At the PET-OMat-S (machine-learned potential) level, rhombohedral AgPd2PtMg4 in R-3m shows a volume of 16.7 Å³/atom.